Calculated properties

- rhodium oxide (Rh2O3) [R-3c], (0001) face, 9.2 Å thick film: PBEsol theoretical smallest direct gap 0.414 eV; vs experiment: bulk Rh2O3 (III, Pbca): band gap 1.2 eV
- (110) chalcopyrite SnMgP2 surface, 6.3 Å thick film: PBE electron affinity 4.7 eV